DFT results

V₁.₅Mo₁.₅Si [Pm3̄n, no. 223], random solid solution / r2SCAN / formation energy from the elements: -0.49 eV/atom